linear response in LDA predicts that hexagonal Ti6Si2B (space group P-62m) has a maximum Stoner factor of 0.59.
linear response in LDA predicts that monoclinic Ba4PbBi5 (space group C2/m) has a maximum Stoner factor of 0.31.